## RbK2Cu3Cl6 (C2/m, monoclinic)
r2SCAN results
density: 2.126 g/cm^3
mean nearest-neighbour distance: 2.365 angstrom
a-axis length: 8.449 angstrom
b-axis length: 14.64 angstrom
unit cell dimension c: 7.697 angstrom
interaxial angle β in the conventional cell: 111.5 °

## NaScCdCl6 (P3, trigonal)
BLYP results
theoretical direct band gap: 2.429 eV